Calculated properties

the gas-phase ion-pair formation e⁻ + Sn(OtBu)2 → Sn(OtBu)⁺ + OtBu⁻ + e⁻ / r2SCAN-D4//ωB97X-D3(BJ) (remark: not checked against measurements) / thermochemical threshold E_th(0 K): 7.99 eV
the gas-phase ion-pair formation e⁻ + NbF5(C2H4) → NbF4(C2H4)⁺ + F⁻ + e⁻ / B2GP-PLYP-D3(BJ)//ωB97X-D3(BJ) (remark: not checked against measurements) / thermochemical threshold E_th(0 K): 9.45 eV
gas-phase dissociative electron attachment e⁻ + BCl2(NEtMe) → BCl2 + NEtMe⁻ / B2GP-PLYP-D3(BJ)//ωB97X-D3(BJ) (remark: not checked against measurements) / thermochemical threshold E_th(0 K): 4.75 eV
electron-impact fragmentation of AsFCl gas into the cation AsCl⁺ and the atomic anion F⁻ / PBE0-D3(BJ)//ωB97X-D3(BJ) (remark: not checked against measurements) / thermochemical threshold E_th(0 K): 10.06 eV
electron-impact fragmentation of NiH2 gas into the cation NiH⁺ and the atomic anion H⁻ / r2SCAN-D4//ωB97X-D3(BJ) (remark: not checked against measurements; a ground state's spin is unsure) / thermochemical threshold E_th(0 K): 10.07 eV
electron-impact fragmentation of MoHF3 gas into the cation MoHF2⁺ and the atomic anion F⁻ / CCSD(T)//ωB97X-D3(BJ) (remark: not checked against measurements) / thermochemical threshold E_th(0 K): 10.83 eV
gas-phase ion-pair formation e⁻ + ZrCp(NH2)2 → Zr(NH2)2⁺ + Cp⁻ + e⁻ / B2GP-PLYP-D3(BJ)//ωB97X-D3(BJ) (remark: not checked against measurements) / thermochemical threshold E_th(0 K): 8.87 eV
gas-phase dissociative ionization e⁻ + SiMeEt → SiEt⁺ + CH3 + 2 e⁻ / CCSD(T)//ωB97X-D3(BJ) (remark: not checked against measurements) / thermochemical threshold E_th(0 K): 9.97 eV
gas-phase dissociative ionization e⁻ + HfEt(NMe2) → HfEt⁺ (rearranged) + NMe2 + 2 e⁻ / ωB97M-V//ωB97X-D3(BJ) (remark: not checked against measurements; the spin-orbit correction may lower a closed shell slightly too much; spin-contaminated) / thermochemical threshold E_th(0 K): 10.20 eV
gas-phase ion-pair formation e⁻ + AsH2(OEt) → AsH(OEt)⁺ + H⁻ + e⁻ / ωB97M-V//ωB97X-D3(BJ) (remark: not checked against measurements) / thermochemical threshold E_th(0 K): 9.96 eV
gas-phase dissociative ionization e⁻ + HfCl4(NMe3) → HfCl3(NMe3) + Cl⁺ + 2 e⁻ / ωB97M-V//ωB97X-D3(BJ) (remark: not checked against measurements) / thermochemical threshold E_th(0 K): 18.11 eV
MoCl⁺ formation from gas-phase MoClBr (e⁻ + MoClBr → MoCl⁺ + Br + 2e⁻) / ωB97M-V//ωB97X-D3(BJ) (remark: not checked against measurements) / thermochemical threshold E_th(0 K): 11.25 eV
gas-phase DEA reaction HfCl3Br + e⁻ → HfCl2Br⁻ + Cl / PBE0-D3(BJ)//ωB97X-D3(BJ) (remark: not checked against measurements) / thermochemical threshold E_th(0 K): 3.97 eV
gas-phase reaction e + NbCl3 → NbCl2 + Cl⁺ + 2e / r2SCAN-D4//ωB97X-D3(BJ) (remark: not checked against measurements) / thermochemical threshold E_th(0 K): 17.42 eV
the gas-phase dissociative ionization e⁻ + LaCl3(AsH3) → LaCl2(AsH3)⁺ + Cl + 2 e⁻ / B2GP-PLYP-D3(BJ)//ωB97X-D3(BJ) (remark: not checked against measurements) / thermochemical threshold E_th(0 K): 10.83 eV
gas-phase dissociative electron attachment e⁻ + AgCl(CNMe) → Ag(CNMe)⁻ (as loosely held pieces) + Cl, CNMe: methyl isocyanide / CCSD(T)//ωB97X-D3(BJ) (remark: not checked against measurements) / thermochemical threshold E_th(0 K): 3.07 eV